{"compound": "BaCr2Mo2O11", "space_group": "R-3m", "method": "PBE+U", "largest spin moment on one atom [μB]": 1.840}